Computed values

ZnSiAsP (I2<sub>1</sub>2<sub>1</sub>2<sub>1</sub>), Nd<sub>Zn</sub> / HSE06 (remark: 4f levels left out) / E(0/+) - E<sub>VBM</sub>: 1.62 eV / E<sub>CBM</sub> - E(0/+): 0.20 eV / E(-/0) - E<sub>VBM</sub>: 1.67 eV / E<sub>CBM</sub> - E(-/0): 0.15 eV
HfZrO4 (Pc), La on Zr's site next to W on Hf's site, an ordered alloy / HSE06 / E(+/2+) - E<sub>VBM</sub>: 0.42 eV / E<sub>CBM</sub> - E(+/2+): 5.16 eV / E(0/+) - E<sub>VBM</sub>: 3.19 eV / E<sub>CBM</sub> - E(0/+): 2.39 eV / E(-/0) - E<sub>VBM</sub>: 3.74 eV / E<sub>CBM</sub> - E(-/0): 1.84 eV
orthorhombic bismuth vanadium tetraoxide, v<sub>V</sub> / r²SCAN with HSE06 band edges (remark: further charges may be stable) / E(5-/-) - E<sub>VBM</sub>: 1.78 eV / E<sub>CBM</sub> - E(5-/-): 1.96 eV
GaAlSb2 (I-42d), Ga on Al's site, in the growth that favours it most / r²SCAN+rVV10 with HSE06 band edges / ΔH<sub>f</sub> (E<sub>F</sub> = E<sub>VBM</sub> + E<sub>g</sub>/2): -0.02 eV
AgVO3·H2O (Pnma), H vacancy, in the growth that favours it most / r²SCAN+rVV10 with HSE06 band edges (remark: further charges may be stable) / formation energy (charge +1, Fermi level at VBM): 2.38 eV / formation energy (charge 0, Fermi level at VBM): 1.52 eV / formation energy (charge -1, Fermi level at VBM): 2.83 eV
CaAs<sub>2</sub>O<sub>6</sub>(10-11) slab (P-31m), top layer O, then O and As, from the bulk band edges / r2SCAN / CBM depth below vacuum: 3.77 eV
BaIrF<sub>6</sub> (barium hexafluoroiridate(IV)) (R-3) / r2SCAN / closest Ir–F contact distance: 1.95 Å / closest Ba–F contact distance: 2.80 Å
YF3, Fe migration by the interstitial mechanism, orthorhombic, charge 0, unpaired electrons: 2 / CCSD(T) embedded in RPA+ (remark: The lowest form's or the saddle's largest moves, in the smaller cell and then in HSE06, add up to over 0.8 Å, so HSE06's value is less sure; The program warned of embedding_open_shell_cut; this method missed its lab check) / diffusion barrier along [0 1 0]: 0.19 eV
Ti3Te4 (C2/m), dilute Si solute / r²SCAN+rVV10 (remark: it replaces Te; with a chemical potential of -1.14 eV for the replaced atom) / heat of solution with respect to the pure elemental solute: 0.57 eV
tetragonal rutile tin(IV) oxide, Ta<sub>Sn</sub>-V<sub>Sn</sub> / PBE0 (remark: Ta_Sn–v_Sn can rearrange into a lower defect; v_Sn(-4) may not be converged; v_Sn can rearrange into a lower defect) / E<sub>bind</sub> for (Ta<sub>Sn</sub>–V<sub>Sn</sub>) (q = -3) from Ta<sub>Sn</sub> (q = +1) + V<sub>Sn</sub> (q = -4) (> 0 is attractive): 3.01 eV
pretulite (scandium(III) phosphate), V<sub>Sc</sub>, at the chemical potential limit most favorable to the defect / r²SCAN with HSE06 band edges / formation energy (charge +1, Fermi level at VBM): 6.53 eV / formation energy (charge -2, Fermi level at VBM): 9.33 eV / formation energy (charge -3, Fermi level at VBM): 11.46 eV
HfO<sub>2</sub> (hafnium(IV) oxide) (P4<sub>2</sub>/nmc), Ni<sub>Hf</sub> / r²SCAN with HSE06 band edges (remark: further charges may be stable) / number of unpaired electrons (q = -4): 0.00
LaMg2NbN4 (Pmn21), Nb vacancy / DD-RSH-CAM (remark: further charges may be stable) / E(5-/-) - E<sub>VBM</sub>: 2.96 eV / E<sub>CBM</sub> - E(5-/-): 1.00 eV
tetragonal dimagnesium titanate(100) slab, top layer half a layer of O, then 2 Mg, from the bulk band edges / r2SCAN / E<sub>vac</sub> − E<sub>VBM</sub>: 5.95 eV
Cd<sub>0.75</sub>Zn<sub>0.25</sub>GeP<sub>2</sub> (I-42d), random substitutional alloy / r2SCAN / atomic volume: 21.8 Å³/atom
Sr2ZnO3 (Pnma), N on O's site, site 4c at 0.02 0.25 0.4 / r²SCAN with HSE06 band edges / photoluminescence linewidth at 300 K for recombination of a valence-band hole with the defect in charge state -1: 0.52 eV